Simulation summary

According to r2SCAN, α-CdO4S (No. 31) (biaxial ε∥ = +3%, (001) plane) has a lowest optical phonon at the zone centre (negative if imaginary) of 59.59 cm⁻¹.

At the PBEsol level, WN (P63mc) (+2.4% biaxial strain in the (10-10) plane, other dimensions held) shows a density of states within about 0.2 eV of the Fermi level of 0.698 states/eV per atom, a mean Fermi velocity of 3.855 10⁵ m/s, an energy relative to the unstrained cell of 30.75 meV/atom and a mean in-plane stress, positive in tension of 16.94 GPa.

At the WC level, Al6As6InP (No. 44) shows a hole mass (harmonic mean over directions) of 0.243 m_e.

According to PBE, As2Fe2K (No. 139) has a density of states within about 0.2 eV of the Fermi level of 0.813 states/eV per atom, a spin polarisation near the Fermi level of -64.99 % and a largest spin moment on one atom of 0.866 μB.

According to PBEsol, AuH2Zn (No. 123) has a volume of 12 Å³ per atom.

According to PBEsol, CuInO2 (P3m1) (+1% uniaxial strain along [0001]) has a density of states within about 0.2 eV of the Fermi level of 0.430 states/eV per atom, a mean Fermi velocity of 1.940 10⁵ m/s, an energy relative to the unstrained cell of 0.175 meV/atom and a uniaxial stress, positive in tension of 0.736 GPa.

According to optB88-vdW, La2Pt2GaAs (Imm2) has a volume of 23 Å³ per atom.

According to PBE, GeMoPd (No. 189) (+3% biaxial (10-10) strain at constant perpendicular cell length) has a density of states within about 0.2 eV of the Fermi level of 0.915 states/eV per atom, an energy relative to the unstrained cell of 32.97 meV/atom and a mean in-plane stress, positive in tension of 10.52 GPa.